Simulation summary

Compound	Space group	System	Functional	Remark	E_surf [J/m²]
hexagonal V2CGe (11-20)	P6_3/mmc	7.4 Å slab	HSE06	doubtful: it includes the strain energy of another functional's geometry	2.6
Zn6S5Se	P31m	(10-10) surface, 11.4 Å film	Stillinger-Weber (force field)	-	1.2